(11-20) LiCrSe2 surface in R-3m, 7.3 Å thick by r²SCAN+rVV10 -> highest spin magnetic moment among all atomic sites 3.094 μB
VMn3Te8, ultrathin sheet by r²SCAN+rVV10 (remark: doubtful: the moment doesn't fit the electron count, so bands are partly filled on this k-mesh) -> highest spin magnetic moment among all atomic sites 3.642 μB
(010) CdNiF4 surface in Cmmm, 10.4 Å thick by HSE06 -> highest spin magnetic moment among all atomic sites 1.801 μB
Sc3VO6 in R3 by HSE06 -> highest spin magnetic moment among all atomic sites 1.841 μB
SrCrF4 in I4/mcm, neutral Sr self-interstitial, cell size N_atoms = 24 by r2SCAN (remark: doubtful: two programs disagree under PBEsol) -> highest spin magnetic moment among all atomic sites 4.266 μB
CaCu3O4 in Cmmm by r²SCAN+D3(BJ) -> highest spin magnetic moment among all atomic sites 0.572 μB
Gd2O3, (11-20) film, about 7 Å thick, with Ga for the outermost Gd by HISS -> highest spin magnetic moment among all atomic sites 6.864 μB
MnFe2Al in I4/mmm by PBEsol -> highest spin magnetic moment among all atomic sites 2.139 μB
(100) Li2TlMnBr6 surface in P-1, 5.2 Å thick by PBEsol -> highest spin magnetic moment among all atomic sites 3.677 μB
(11-20) RbNiInCl6 surface in P312, 6.3 Å thick by r²SCAN+rVV10 -> highest spin magnetic moment among all atomic sites 1.623 μB
(100) Ni2Ge3O8 surface in C2/m, 4.7 Å thick by LDA -> highest spin magnetic moment among all atomic sites 1.523 μB
AgCu4F8 in C2/m by PBEsol -> highest spin magnetic moment among all atomic sites 0.570 μB
FePd2Se2 in Ibam by PBEsol (remark: doubtful) -> highest spin magnetic moment among all atomic sites 0.211 μB
(11-20) CsTbS2 surface in R-3m, 4.1 Å thick by HSE06 -> highest spin magnetic moment among all atomic sites 5.916 μB
(010) EuCl2 surface in Pnma, 4.4 Å thick by r2SCAN -> highest spin magnetic moment among all atomic sites 6.923 μB
1T-PtS2, Zn-for-Pt substitution, 1/9 substitution by vdW-DF-cx -> highest spin magnetic moment among all atomic sites 0.000 μB
Hf2VSnS8 in P2/m, sheet, 1 layer by HISS -> highest spin magnetic moment among all atomic sites 1.085 μB
CrAlF6 in R-3 by LDA -> highest spin magnetic moment among all atomic sites 2.942 μB
CsVP2S7 in C2 by PBEsol -> highest spin magnetic moment among all atomic sites 1.662 μB
Cs2V5O13 in I4mm by r2SCAN -> highest spin magnetic moment among all atomic sites 0.603 μB
Sr2CrNbO6 in C2/m by LDA+U (remark: not the ground state) -> highest spin magnetic moment among all atomic sites 2.687 μB
FeGeO3 clinopyroxene in C2/c, (001) surface, 5.0 Å film by HSE06 -> highest spin magnetic moment among all atomic sites 3.479 μB
RbHS in P21/m, neutral H vacancy, 36-atom cell by PBEsol (remark: doubtful) -> highest spin magnetic moment among all atomic sites 0.773 μB
(110) Cs2TlRuF6 surface in Fm-3m, 13.0 Å thick by r²SCAN+D3(BJ)-ATM -> highest spin magnetic moment among all atomic sites 0.725 μB
NiB2O4 in C2/c by r2SCAN (remark: not the ground state) -> highest spin magnetic moment among all atomic sites 1.705 μB
Ruddlesden-Popper Ba2ZrO4, C-for-O substitution (next to 2 Zr), 1/20 substitution by r²SCAN+D3(BJ)-ATM (remark: doubtful: differences from other cells or methods may come from unequal k-meshes, smearings or other settings) -> highest spin magnetic moment among all atomic sites 1.160 μB
RbIrPoO6 in P312 by PBEsol -> highest spin magnetic moment among all atomic sites 0.869 μB
Na2Te3Mo3O16 in C2, neutral missing O atom (site 6 of 8), cell size N_atoms = 24 by HSE06 (remark: doubtful: the result may have an error that comes from the set-up or the analysis) -> highest spin magnetic moment among all atomic sites 0.509 μB
NaMn3O6 in C2/m, (100) surface, 9.4 Å film by LDA+U -> highest spin magnetic moment among all atomic sites 3.813 μB
FeTi2O5 in Cmcm, (001) surface, 5.0 Å film by PBEsol+SOC -> highest spin magnetic moment among all atomic sites 3.554 μB, maximum on-site orbital magnetic moment (absolute value) 0.092 μB
VPt3S3Se5 in Cm by HSE06+D3(BJ) -> highest spin magnetic moment among all atomic sites 1.320 μB
beta-RbCrCl3 in C2/m, (110) surface, 12.0 Å film by HSE06 (remark: not the ground state) -> highest spin magnetic moment among all atomic sites 3.607 μB